{"formula": "tetragonal Ni2SrAs2", "sg": "I4/mmm", "case": "-2.4% equibiaxial strain in (001)", "xc": "PBE", "cell volume per atom [Å3/atom]": 18}